{"formula": "single Rh adatom at an Si-substituted B-type step of Rh(111), with every second edge atom replaced by Si", "xc": "transition-state theory on r²SCAN+rVV10 with PBEsol's prefactor", "remark": "this method missed its lab check on barriers; the slab's magnetism may be an artefact; the added element's arrangement is assumed", "rate per path of descending the step by a hop (25 °C) [s⁻¹]": 6.4e+06, "rate per path of descending the step by a hop (100 °C) [s⁻¹]": 8e+07, "rate per path of descending the step by a hop (250 °C) [s⁻¹]": 1.4e+09, "rate per path of descending the step by a hop (400 °C) [s⁻¹]": 7.1e+09}
{"formula": "a single Cu adatom at a B step (with a triangular microfacet), with W in every second site of its edge, of Cu(111)", "xc": "transition-state theory on RPBE with PBEsol's prefactor", "remark": "the same calculation in r2SCAN+rVV10 missed its lab check on barriers; the added element's arrangement is assumed", "rate per path of descending the step by a hop (25 °C) [s⁻¹]": 2.6e+10, "rate per path of descending the step by a hop (100 °C) [s⁻¹]": 6.4e+10}
{"formula": "isolated Ru adatom at the B step of Ru(0001) (triangular microfacet) whose edge row has Co in every third site", "xc": "transition-state theory on RPBE with PBEsol's prefactor", "remark": "the same calculation in r2SCAN+rVV10 missed its lab check on barriers; functionals disagree on its spin; the added element's arrangement is assumed", "rate per path of descending the step by a hop (25 °C) [s⁻¹]": 240, "rate per path of descending the step by a hop (100 °C) [s⁻¹]": 25000, "rate per path of descending the step by a hop (250 °C) [s⁻¹]": 4.9e+06, "rate per path of descending the step by a hop (400 °C) [s⁻¹]": 9.1e+07}
{"formula": "stepped Ir(100) surface with a single Ru adatom at a close-packed step", "xc": "transition-state theory on PBEsol with r²SCAN+rVV10's prefactor", "remark": "the same calculation in r2SCAN+rVV10 missed its lab check on barriers; functionals disagree on its spin", "rate per path of descending the step by a hop (25 °C) [s⁻¹]": 3.5e-15, "rate per path of descending the step by a hop (100 °C) [s⁻¹]": 9.2e-10, "rate per path of descending the step by a hop (250 °C) [s⁻¹]": 0.0014, "rate per path of descending the step by a hop (400 °C) [s⁻¹]": 3.7}
{"formula": "single Mo adatom at a close-packed step on Mo(110) with Al in every other edge site", "xc": "transition-state theory on r²SCAN+rVV10", "remark": "this method missed its lab check on barriers; the adatom is metastable, as it's lower once it enters or rearranges the surface; the slab's magnetism may be an artefact; the added element's arrangement is assumed", "rate per path of descending the step by a hop (25 °C) [s⁻¹]": 4e-21, "rate per path of descending the step by a hop (100 °C) [s⁻¹]": 1.9e-14, "rate per path of descending the step by a hop (250 °C) [s⁻¹]": 8e-07, "rate per path of descending the step by a hop (400 °C) [s⁻¹]": 0.013}
{"formula": "a single Al adatom at a B step (with a triangular microfacet) of Al(111)", "xc": "transition-state theory on RPBE with r²SCAN+rVV10's prefactor", "remark": "the same calculation in r2SCAN+rVV10 missed its lab check on barriers", "rate per path of descending the step by a hop (25 °C) [s⁻¹]": 3.3e+10, "rate per path of descending the step by a hop (100 °C) [s⁻¹]": 7.7e+10}
{"formula": "isolated platinum adatom at a B step on Pt(111)", "xc": "transition-state theory on PBEsol", "remark": "the same calculation in r2SCAN+rVV10 missed its lab check on barriers", "rate per path of descending the step by a hop (25 °C) [s⁻¹]": 1.8, "rate per path of descending the step by a hop (100 °C) [s⁻¹]": 470, "rate per path of descending the step by a hop (250 °C) [s⁻¹]": 270000, "rate per path of descending the step by a hop (400 °C) [s⁻¹]": 9.1e+06}